compound & space group & system & functional & remark & result \\
\hline
Ta3Cr2 & R-3m & - & hybrid DFT (HSE06) & - & N(E) within ~0.2 eV of E$_F$ 0.460 states/eV per atom; arithmetic mean of the Voigt and Reuss shear moduli 95.89 GPa; Young's modulus E in the Hill approximation 251.8 GPa; elastic stiffness constant C$_{11}$ 339.3 GPa; elastic stiffness constant C$_{12}$ 170.5 GPa; elastic stiffness constant C$_{13}$ 178.7 GPa \\
PbSi$_4$C & #44 & - & SCAN & - & N(E) within ~0.2 eV of E$_F$ 0.244 states/eV per atom \\
Ba2Au2Sn & Immm & -3% biaxial strain in the (100) plane & r2SCAN+SOC & - & N(E) within ~0.2 eV of E$_F$ 0.294 states/eV per atom; strain energy per atom 11.25 meV/atom; mean in-plane normal stress in the tension-positive convention -2.065 GPa \\
In2HfN3 & P-3m1 & - & LDA+SOC & - & N(E) within ~0.2 eV of E$_F$ 0.303 states/eV per atom \\
ZrPdSi$_2$ & #166 & - & DFT-LDA & - & N(E) within ~0.2 eV of E$_F$ 0.257 states/eV per atom; Fermi-surface average of v$_F$ 5.112 10⁵ m/s \\
NbReSe2Te2 & P3m1 & - & optB88-vdW & - & N(E) within ~0.2 eV of E$_F$ 0.870 states/eV per atom; largest local magnetic moment (spin contribution) 0.005 μB \\
MgVN$_2$ & #166 & - & DFT (PBEsol) & - & N(E) within ~0.2 eV of E$_F$ 0.592 states/eV per atom; Fermi-surface average of v$_F$ 2.919 10⁵ m/s; arithmetic mean of the Voigt and Reuss shear moduli 170.9 GPa; Young's modulus E in the Hill approximation 413.5 GPa; elastic stiffness constant C$_{11}$ 489.6 GPa; elastic stiffness constant C$_{12}$ 109.1 GPa \\
MgZr$_3$ & #194 & - & DFT (r2SCAN) & doubtful: the average over energy may be far from the value at the Fermi level itself, and can even change the other way & N(E) within ~0.2 eV of E$_F$ 1.248 states/eV per atom \\
AuCuIn$_4$ & #123 & - & hybrid DFT (HSE06) & - & N(E) within ~0.2 eV of E$_F$ 0.296 states/eV per atom \\
Ta$_2$CuAl$_5$ & #123 & same cell size and shape as Mo$_2$CuAl$_5$ & rSCAN & - & N(E) within ~0.2 eV of E$_F$ 0.513 states/eV per atom \\
MgZr$_2$Sn & #123 & - & revTPSS & - & N(E) within ~0.2 eV of E$_F$ 0.809 states/eV per atom; Fermi-surface average of v$_F$ 4.010 10⁵ m/s \\
WAg$_2$Cu & #139 & - & vdW-DF2 & - & N(E) within ~0.2 eV of E$_F$ 0.892 states/eV per atom; Fermi-surface average of v$_F$ 2.733 10⁵ m/s \\